AlTiN<sub>2</sub> in I4<sub>1</sub>/amd, #141, Cr<sub>Ti</sub>, an ordered alloy by r²SCAN => q<sub>Bader</sub>(Cr) 1.56 e, local magnetic moment on Cr 2.31 μB, relaxation volume ΔV<sub>rel</sub> -1.2 Å^3, d<sub>min</sub>(Cr-N) 2.06 Å
corundum (Al<sub>2</sub>O<sub>3</sub>), nearest-neighbor Si<sub>Al</sub>–Zr<sub>Al</sub> pair, charge -1, spin 1/2, about C1 symmetry, nucleus: O with 2 Al at 1.73 to 1.74 Å and 1 Zr at 2.10 Å, 2.1 Å from the atom with the most spin by DD-PBE0 on HSE06 geometries (remark: this charge is never the stable one) => a<sub>iso</sub>(¹⁷O) -1.02 MHz, axial component of the ¹⁷O hyperfine tensor, (A∥ − A<sub>iso</sub>)/2 -5.25 MHz, ¹⁷O C<sub>Q</sub> -2.80 MHz, local spin population from Voronoi analysis 0.053 electrons
zinc-blende InP, In<sub>P</sub>, net spin 2 μB at charge +2 and 3 μB at charge +1 by HISS (remark: the spin is unsure; such values missed their lab check) => reorganization energy in charge state +2, from the optimized geometry of charge state +1 0.33 eV, Huang–Rhys factor S for relaxation in charge state +2 from the geometry of charge state +1 32, accepting-mode phonon energy ħΩ for charge state +2, along the +2/+1 configuration coordinate 9 meV, reorganization energy in charge state +1, from the optimized geometry of charge state +2 0.59 eV, Huang–Rhys factor S for relaxation in charge state +1 from the geometry of charge state +2 35, accepting-mode phonon energy ħΩ for charge state +1, along the +2/+1 configuration coordinate 16 meV
amorphous In-Ga-Zn-O (In:Ga:Zn = 1:4:1), In atom (bonded to 5 O; 3.49 Å from the defect) at interstitial H (charge -1; as H on metal; nearest metals Zn at 1.7 Å, Zn at 1.7 Å, Ga at 2.6 Å, Ga at 3.1 Å and In at 3.3 Å) by LAK on r2SCAN geometries (remark: such values missed their lab check, which had only other elements; a learned potential made the glass; usually not the lowest form at this charge) => ¹¹⁵In nuclear quadrupole coupling constant (C_Q) 372 MHz
clean Al(111) surface, F atom (in F3S, which has no bond to the surface; bonded to S; F-S 1.58 Å; one of 2 alike) of reacted SF6 (split into F3S (with no bond to the surface) and 3 × F (on Al)), coverage 0.91 per nm² by RPBE ΔSCF on r2SCAN+rVV10 geometries (remark: not checked against measurements; other products may be lower; a charge-transfer final state, so the main line may lie higher) => F 1s binding energy shift relative to F bonded to S in gas-phase SF<sub>6</sub> (work function of the adsorbate-free surface added) -4.24 eV
gas-phase protolysis TaH2Cp2Cl + HCl → TaHCp2Cl2 + H2 by transition-state theory with Eckart tunneling on PBE0-D3(BJ)//ωB97X-D3(BJ) (remark: the same calculation in ωB97M-V missed its lab check on rates) => log10 of the bimolecular rate constant in cm³/(molecule·s) at 100 °C (high-pressure limit) -21.7, log10 of the bimolecular rate constant in cm³/(molecule·s) at 200 °C (high-pressure limit) -20.0, log10 of the bimolecular rate constant in cm³/(molecule·s) at 300 °C (high-pressure limit) -18.8, log10 of the bimolecular rate constant in cm³/(molecule·s) at 400 °C (high-pressure limit) -17.9
a-InGaZnO<sub>4</sub> (cooling rate 3 K/ps), O atom (neighbours Ga at 1.85 Å (which has 4 O), In at 2.02 Å (5 O), In at 2.13 Å (5 O)), defect-free, quenched sample 8, 1 eV broadening, energy scale calibrated to ZnO's measured peak by LAK with a full core hole on r2SCAN geometries (remark: not checked against measurements; a learned potential made the glass) => X-ray absorption cross-section σ at O K-edge peak 1 of 3 1.04 Mb, O K-edge absorption cross section at the 2nd of 3 peaks 0.90 Mb, O K-edge absorption cross section at the 3rd of 3 peaks 0.40 Mb
4H-SiC, nearest-neighbor Cl<sub>C</sub>–Ti<sub>Si</sub> pair, 4H polytype, charge +1, spin 1, on the quasi-cubic site of C and the quasi-cubic site of Si, about Cs symmetry, nucleus: C with 4 Si at 1.87 to 1.89 Å, 5.98 Å from the atom with the most spin by r2SCAN on HSE06 geometries (remark: the ground state is unsure; in a test radical the isotropic part was over 25% off the all-electron value) => ¹³C isotropic hyperfine parameter a<sub>iso</sub> 16.0 MHz, dipolar part of the ¹³C hyperfine interaction, (A∥ − A<sub>iso</sub>)/2 0.78 MHz
a 3-layer stack of GaS in AbbA BccB CbbC stacking, sites lettered from the bottom, anions in capitals by rev-vdW-DF2 (remark: not checked against measurements; this method probably binds layers somewhat too strongly) => areal binding energy per interlayer interface 15.81 meV Å⁻²
otherwise adsorbate-free Al<sub>0.5</sub>Ga<sub>0.5</sub>N(10-10) surface, reaction CH3* + H* → CH4(g) (recombinative desorption) at two bonded surface atoms (Ga-CH3 and N-H), 1.27 nm² cell by r2SCAN+rVV10 (remark: one random arrangement of the alloy) => zero-point vibrational energy correction to the barrier height -0.15 eV, ΔE<sub>ZPE</sub> of the reaction, with the products at infinite separation -0.07 eV
monoclinic ZrO<sub>2</sub>, Rh<sub>Zr</sub>, charge +2, spin 3/2, about C1 symmetry, nucleus: Rh with 6 O at 1.83 to 2.13 Å, part of the defect and with the most spin by r2SCAN on HSE06 geometries (remark: transition-metal guests' couplings missed their lab check; a lower, rearranged state exists; the orbital term is left out, and may be large) => isotropic ¹⁰³Rh hyperfine coupling a 24.3 MHz, anisotropic ¹⁰³Rh hyperfine constant b (A∥ = a + 2b) -5.66 MHz
rutile GeO2 in P42/mnm, interstitial Ag by r2SCAN with HSE06 band edges (remark: a lower state may be missing; less sure for a partly filled d or f shell; the host's gap may be too narrow) => trap level E<sub>t</sub> − E<sub>v</sub> (2+/+) 1.72 eV, trap depth E<sub>c</sub> − E<sub>t</sub> (2+/+) 2.04 eV
the reaction Ru(C6H6)(chd)* → Ru(cyclo[CCHCHCHCHCH])(chd)* + H* on Al-terminated RuAl(100) precovered with 1.2 chd per nm², 1.61 nm² cell, chd: 1,3-cyclohexadiene by harmonic transition-state theory on RPBE//rev-vdW-DF2 (remark: the barrier may be too low, as DFT didn't follow the whole path; may be too fast, as any rise to the separated fragments isn't counted; the reactant is unbound in this method, so this means little) => log10 of the forward rate constant in s⁻¹ at 200 °C -0.7, log10 of the forward rate constant in s⁻¹ at 300 °C 1.5, log10 of the forward rate constant in s⁻¹ at 400 °C 3.0
H<sub>2</sub>O* on PhEt-covered Ru(10-15) (1.8 PhEt nm⁻²), 1.69 nm² cell, PhEt: ethylbenzene by optB88-vdW//rev-vdW-DF2 (remark: the same calculation in rev-vdW-DF2 missed its lab check on clean surfaces; the clean surface's cell may differ in width) => adsorption energy difference from the bare surface (positive if weaker) 0.21 eV
amorphous In-Ga-Zn oxide (In:Ga:Zn = 2:1:2), O atom (neighbours Ga at 1.83 Å (which has 4 O), Zn at 1.91 Å (4 O), Zn at 1.97 Å (4 O); 3.27 Å from the defect) at an O vacancy holding one H (charge +1; as H on metal; the missing O was bonded to 1 In, 1 Ga and 1 Zn; nearest metals Ga at 1.7 Å, In at 2.3 Å, Zn at 2.4 Å, In at 3.3 Å and Zn at 3.3 Å) by LAK on r2SCAN geometries (remark: such values missed their lab check; a learned potential made the glass) => C_Q(¹⁷O) -4.07 MHz, electric field gradient asymmetry parameter 0.79
bare anatase TiO2(101), ordered monolayer of the carboxylic acid C13H23F3O2 (R-COOH → RCOO* + H*, R = 12,12,12-trifluorododecyl, H* on a surface anion), 2.58 molecules per nm², 1 per cell by BEEF-vdW on rev-vdW-DF2 geometries (remark: this kind of calculation missed its lab check; such changes were mostly too negative) => coating-induced vacuum level shift without band bending -0.83 eV
bare monoclinic WO<sub>3</sub>(001) slab, recoil ejection of WO from the surface, kick along the outward normal to the group WO as a whole, which has 5 W-O bonds to the surface and whose W lies 1.65 Å below the highest atom, 1.08 nm² cell at 0 K, one trajectory after a recoil of 13.67 eV, the departing fragment being the kicked atoms with any ligands that hung on them, less any that have broken away by r2SCAN molecular dynamics (remark: may be off, as the trajectory didn't conserve energy well) => spin moment integrated in the departing fragment's atomic spheres at 179.51 fs 0.00 μB, spin moment integrated in the departing fragment's atomic spheres at 218.5 fs 0.00 μB, spin moment integrated in the departing fragment's atomic spheres at 260.5 fs 0.00 μB, spin moment integrated in the departing fragment's atomic spheres at 311.5 fs 0.00 μB, spin moment integrated in the departing fragment's atomic spheres at 356.5 fs 0.00 μB
amorphous Ga-Zn oxide (Ga:Zn = 2:1), O atom (bonded to 3 Ga at 1.84 to 1.95 Å), defect-free, quenched sample 5 by r²SCAN (remark: such values missed their lab check; a learned potential made the glass) => C_Q(¹⁷O) 5.88 MHz, electric field gradient asymmetry parameter 0.10
amorphous Hf2Si2O5N2, reaction Si-O + NH3 → Si-NH2 + H-O of one molecule with one Si-O bond, at one 1.61 Å bond picked for a low transition state, with the attacked Si bonded to 3 O and 1 N, and the leaving O to 1 Si and 1 Hf at an angle of 166° to the bond by r2SCAN on r2SCAN+rVV10 geometries (remark: the same calculation in r2SCAN+rVV10 missed its lab check on reaction energies; a learned potential made the glass; other bonds change too; the search is unsure in glasses with a metal; the attacked bond doesn't fully break) => net reaction energy E<sub>rxn</sub> (reference: molecule in vacuum and empty glass matrix, negative values favorable) 0.66 eV
atomic H adsorbed on Al/Rh-terminated RhAl(110) precovered with 7.9 P per nm², 1.01 nm² cell by optB88-vdW//rev-vdW-DF2 (remark: the same calculation in rev-vdW-DF2 missed its lab check on clean surfaces; the surface itself rearranges; the layer rearranges into a lower form than its reference; the search may have missed a lower arrangement of the layer) => formation energy E<sub>f</sub> with respect to gaseous H<sub>2</sub> 0.03 eV, adsorption energy difference from the bare surface (positive if weaker) 0.46 eV
zircon (ZrSiO<sub>4</sub>), nearest-neighbor P<sub>Si</sub>–H<sub>i</sub> pair, in its lowest form at each charge by r²SCAN (remark: the pair may not be bound; not checked against measurements) => ΔV<sub>rel</sub> (q = +2, E<sub>F</sub> = E<sub>V</sub>) 1.3 Å^3, Ω<sub>rel</sub> for q = +2 with E<sub>F</sub> at the conduction-band minimum 10.1 Å^3, rate of change of the formation energy with equibiaxial tensile strain in (001), charge +2, Fermi level at the top of the valence band -64 meV/%, strain derivative of the defect formation energy for uniaxial stress along [100] (tensile strain positive), charge state +2, E<sub>F</sub> at the VBM, minimum over defect orientations -60 meV/%, formation energy change per unit tensile strain under [100] uniaxial stress, highest value over orientations, q = +2, E<sub>F</sub> at the valence band maximum -1 meV/%
neutral Ta atom interacting with a neutral Pb atom in vacuum, lowest electronic state found, relative to the separate atoms by scalar-relativistic ωB97M-V (remark: not checked against measurements; lacks spin-orbit coupling, which matters here) => interatomic potential at 1.2 Å 144.8 eV, interatomic potential at 1.3 Å 95.86 eV, interatomic potential at 1.4 Å 63.76 eV, interatomic potential at 1.5 Å 42.44 eV, interatomic potential at 1.6 Å 28.15 eV, interatomic potential at 1.8 Å 11.58 eV
carbon interstitial at the Σ75 asymmetric grain boundary (3 -4 0)/(2 -11 10) in face-centered cubic iridium, misorientation angle 52.2°, site ranked 3 of 160 from the most stable by a learned potential, 0.9 solute atoms per nm² by PBEsol+SOC + Landauer transport (remark: the same calculation in r2SCAN missed its lab check on pure metals' clean boundaries) => solute-induced increase in specific grain boundary resistance 0.002 fΩ m², specific resistance 0.613 fΩ m², 1 − T̄ for electrons incident from the (3 -4 0) grain (T̄ = mean transmission probability) 54.6 %, 1 − T̄ for electrons incident from the (2 -11 10) grain (T̄ = mean transmission probability) 54.0 %, area-normalized Landauer conductance 0.8847 ×10¹⁵ S/m²
reaction Rh(cod)(Cp)* → Rh(cyclo[CH2CH2CHCHCH2CHCHCH])(Cp)* + H* on Rh(211) precovered with 7.9 O per nm², 1.78 nm² cell, cod: 1,5-cyclooctadiene by harmonic transition-state theory on rev-vdW-DF2 (remark: this method missed its lab check on clean surfaces' barriers; the barrier may be too high, as the path starts above the reactants' lowest state; the layer rearranges into a higher form than its reference, and a lower one may exist; may be too fast, as any rise to the separated fragments isn't counted) => common logarithm of the reaction probability per surface collision from the gas phase at 300 °C, layer blocking not included -5.1